{"formula": "gas-phase protolysis Pt(MeCp)(CH3)3 + HBr → Pt(MeCp)(CH3)2Br + CH4", "xc": "PBE0-D3(BJ)//ωB97X-D3(BJ)", "remark": "the same calculation in ωB97M-V missed its lab check on activation energies", "TS enthalpy at 298 K relative to separated reactants (singlet pathway, step 1 of 2) [kJ mol⁻¹]": 73.4}
{"formula": "the gas-phase ligand exchange HfCl4 + BBr3 → HfBrCl3 + BBr2Cl", "xc": "ωB97M-V//ωB97X-D3(BJ)", "remark": "not checked against measurements", "TS enthalpy at 298 K relative to separated reactants (singlet pathway, step 2 of 2) [kJ mol⁻¹]": -2.4}
{"formula": "gas-phase ligand exchange Rh(Me-amd)(CO)2 + Al(CH3)3 → Rh(CH3)(CO)2 + Al(Me-amd)(CH3)2", "case": "Me-amd: N,N'-dimethylacetamidinate", "xc": "ωB97M-V//ωB97X-D3(BJ)", "remark": "not checked against measurements; one step's saddle wasn't found in DFT", "TS enthalpy at 298 K relative to separated reactants (singlet pathway, step 1 of 2) [kJ mol⁻¹]": -58.3}
{"formula": "gas-phase protolysis MoCp2Cl2 + N2H4 → Mo(NH2NH)Cp2Cl + HCl", "xc": "PBE0-D3(BJ)//ωB97X-D3(BJ)", "remark": "the same calculation in ωB97M-V missed its lab check on activation energies", "TS enthalpy at 298 K relative to separated reactants (singlet pathway, step 1 of 2) [kJ mol⁻¹]": 95.2}
{"formula": "bimolecular gas-phase exchange Ti(CH3)2I2 + Al(CH3)3 → Ti(CH3)3I + Al(CH3)2I", "xc": "PW6B95-D3(BJ)//ωB97X-D3(BJ)", "remark": "not checked against measurements; the saddle lies below the separated products; a lower saddle may exist; part of the path wasn't followed, so the barrier may be higher", "ΔH‡(298 K) from separated reactants on the singlet surface [kJ mol⁻¹]": 11.3}
{"formula": "bimolecular gas-phase exchange Co(CH2CHCH2)(CO)3 + Al(C2H5)3 → Co(C2H5)(CO)3 + Al(CH2CHCH2)(C2H5)2", "xc": "PBE0-D3(BJ)//ωB97X-D3(BJ)", "remark": "not checked against measurements; a lower saddle may exist", "TS enthalpy at 298 K relative to separated reactants (singlet pathway, step 1 of 2) [kJ mol⁻¹]": 52.5}
{"formula": "gas-phase proton-transfer reaction PtF6 + CH3OH → Pt(CH3O)F5 + HF", "xc": "PW6B95-D3(BJ)//ωB97X-D3(BJ)", "remark": "the same calculation in ωB97M-V missed its lab check on activation energies; strong spin-orbit coupling is left out", "relative enthalpy of the triplet transition state for step 2 of 2 at 298 K (separated reactants = 0) [kJ mol⁻¹]": -44.8}
{"formula": "the gas-phase addition Mo((CH3)3CN)2(N(CH3)2)2 + BH3 → MoH(BH2NC(CH3)3)((CH3)3CN)(N(CH3)2)2", "xc": "ωB97M-V//ωB97X-D3(BJ)", "remark": "not checked against measurements", "TS enthalpy at 298 K relative to separated reactants (singlet pathway, step 2 of 2) [kJ mol⁻¹]": -83.7}
{"formula": "gas-phase silylation Cu(dmap)2 + SiHCl3 → Cu(SiCl3)(dmap) + Hdmap", "case": "Hdmap: 1-dimethylamino-2-propanol, dmap: 1-dimethylamino-2-propoxide", "xc": "PW6B95-D3(BJ)//ωB97X-D3(BJ)", "remark": "not checked against measurements", "doublet-path TS enthalpy at 298 K, elementary step 2 of 2, from separated reactants [kJ mol⁻¹]": 11.8}
{"formula": "the gas-phase ligand exchange PtH2(MeCp)(CH3) + AlH3 → PtH3(MeCp) + AlH2(CH3)", "xc": "PW6B95-D3(BJ)//ωB97X-D3(BJ)", "remark": "not checked against measurements; a run didn't converge; part of the path wasn't followed, so the barrier may be higher", "TS enthalpy at 298 K relative to separated reactants (singlet pathway, step 2 of 2) [kJ mol⁻¹]": -29.0}
{"formula": "gas-phase silylation reaction Pt(CH3)2(CO)2 + Si2H6 → Pt(SiH3)(CH3)(CO)2 + SiH3CH3", "xc": "PBE0-D3(BJ)//ωB97X-D3(BJ)", "remark": "not checked against measurements; a far lower saddle may exist", "TS enthalpy at 298 K relative to separated reactants (singlet pathway, step 1 of 2) [kJ mol⁻¹]": 79.3}
{"formula": "gas-phase ligand exchange Rh(Me-amd)(CO)2 + AlCl3 → RhCl(CO)2 + Al(Me-amd)Cl2", "case": "Me-amd: N,N'-dimethylacetamidinate", "xc": "r2SCAN-D4//ωB97X-D3(BJ)", "remark": "not checked against measurements", "TS enthalpy at 298 K relative to separated reactants (singlet pathway, step 1 of 2) [kJ mol⁻¹]": -140.5}